Simulation summary

* InGaZnO4 in the amorphous state, O atom (neighbours Zn at 1.89 Å (which has 4 O), Ga at 1.89 Å (5 O), In at 2.20 Å (6 O), In at 2.49 Å (5 O); 3.98 Å from the defect) at an O vacancy holding one H (charge +1; as H on metal; the missing O was bonded to 3 In and 1 Zn; nearest metals Zn at 2.1 Å, In at 2.1 Å, In at 2.6 Å, In at 2.8 Å and Ga at 3.0 Å): r2SCAN (remark: such values missed their lab check; a learned potential made the glass; the structure isn't a minimum in HSE06) NQCC C_Q for ¹⁷O -2.90 MHz, η_Q 0.68